Within HSE06 + spin-orbit coupling, the In$_{0.1875}$Ga$_{0.8125}$P$_{0.1875}$Sb$_{0.8125}$/GaSb heterojunction, coherently strained to (001)-oriented GaSb is found to have an electron barrier from the first layer into the second of 0.204 eV, a hole barrier from the first layer into the second of -0.047 eV, a calculated first layer's gap of 0.432 eV and a calculated second layer's gap of 0.589 eV.